1. Rb2Al2Si3O10 (space group Fdd2): r²SCAN enthalpy of formation -3.02 eV per atom
2. Pt2SnBi (space group Pmmn): r²SCAN enthalpy of formation -0.44 eV per atom
3. RaPbZrTiO6 (space group P4mm): r²SCAN enthalpy of formation -2.99 eV per atom
4. Ta4BTe8 (space group Pbam): r2SCAN+rVV10 enthalpy of formation -0.47 eV per atom
5. NaTlSiO4 (space group Pnma): r²SCAN enthalpy of formation -2.04 eV per atom
6. ordered TiTa0.5Nb2.5 (space group I4/mmm): r²SCAN enthalpy of formation 0.04 eV per atom
7. Mg30MnSnO32 (space group P4/mmm): r2SCAN+U enthalpy of formation -2.90 eV per atom
8. Sr3SiCl2 (space group Immm): r2SCAN+rVV10 enthalpy of formation -1.67 eV per atom
9. Tl2CePuS4 (space group P2/m): r2SCAN+rVV10 enthalpy of formation -1.60 eV per atom
10. HoCuAs2 (space group P4/nmm): r²SCAN enthalpy of formation -0.94 eV per atom
11. TlSmW2O8 (space group C2/c): r²SCAN enthalpy of formation -2.58 eV per atom
12. Ti2Co2Rh2ZnAl (space group P-4m2): r²SCAN enthalpy of formation -0.70 eV per atom